DFT results

We ran MS0 on Ta3VPt4 in Fmm2 and found that its electronic density of states near the Fermi level (within about 0.4 eV) is 0.576 states/eV per atom, its spin polarization near the Fermi level is -21.92 % and its largest single-site spin moment (m_max) is 1.371 Bohr magnetons.